{"compound": "Mn₃NTe", "space_group": "Pm3̄m", "method": "r2SCAN meta-GGA", "largest atomic moment [μB]": 3.73, "magnetisation [T]": 0.00, "size of the spin polarisation at Fermi level [%]": 0.0, "lead of parallel spins over the best other order [meV per magnetic atom]": -281}
{"compound": "ReCrLa₂O₈", "space_group": "P1̄", "method": "r2SCAN meta-GGA", "largest atomic moment [μB]": 2.31, "magnetisation [T]": 0.00, "lead of parallel spins over the best other order [meV per magnetic atom]": -17}